Calculated properties

We ran GGA-PBE on GaInNSb (Pmm2) and found that its compression modulus is 63 GPa.